First-principles data

At the r2SCAN+D4 level, (C₂H₆SBr)₂(TeBr₆) [P-1, #2] (species: HBr, start: crystal) shows a mass that it can give off as HBr of 72.6 %.